First-principles data

Within HSE06+D3, bcc Na is found to have an elastic modulus C44 of 7.6 GPa and an elastic modulus C66 of 7.6 GPa. Experimentally, Na (Im-3m) has a C44 of 4.19 GPa (cubic, single crystal, 299 K).